Calculated properties

- CH3CHF⁺ + F + 2e⁻ channel in electron ionization of gaseous CH3CHF2, parent molecule: 1,1-difluoroethane: B2GP-PLYP-D3(BJ)//ωB97X-D3(BJ) (remark: this method's mean absolute error is over its lab check's limit) thermochemical threshold energy at 0 K 12.94 eV
- the gas-phase dissociative ionization e⁻ + ZrCl2(NH2)2 → ZrCl(NH2)2 + Cl⁺ + 2 e⁻: ωB97M-V//ωB97X-D3(BJ) (remark: not checked against measurements) thermochemical threshold energy at 0 K 18.08 eV
- gas-phase dissociative electron attachment e⁻ + Ta(NtBu)(OH)3 → Ta(NtBu)(OH)2⁻ + OH: B2GP-PLYP-D3(BJ)//ωB97X-D3(BJ) (remark: not checked against measurements) thermochemical threshold energy at 0 K 4.57 eV
- gas-phase ion-pair formation e⁻ + WPhCl5 → WPhCl4⁺ + Cl⁻ + e⁻: r2SCAN-D4//ωB97X-D3(BJ) (remark: not checked against measurements) thermochemical threshold energy at 0 K 6.11 eV
- gas-phase electron-impact dissociative ionization e + HfF(NH2) → HfF⁺ + NH2 + 2e: ωB97M-V//ωB97X-D3(BJ) (remark: not checked against measurements; the spin-orbit correction may lower a closed shell slightly too much; spin-contaminated) thermochemical threshold energy at 0 K 11.53 eV
- the gas-phase dissociative ionization e⁻ + HfOCl → HfCl + O⁺ + 2 e⁻: r2SCAN-D4//ωB97X-D3(BJ) (remark: not checked against measurements) thermochemical threshold energy at 0 K 21.58 eV
- gas-phase dissociative ionization e⁻ + AlH2(hmds) → AlH(hmds)⁺ (rearranged) + H + 2 e⁻, hmds: bis(trimethylsilyl)amido: r2SCAN-D4//ωB97X-D3(BJ) (remark: not checked against measurements) thermochemical threshold energy at 0 K 9.06 eV
- loss of H⁻ from ZrHCl3 on gas-phase electron attachment to leave neutral ZrCl3: ωB97M-V//ωB97X-D3(BJ) (remark: not checked against measurements) thermochemical threshold energy at 0 K 2.15 eV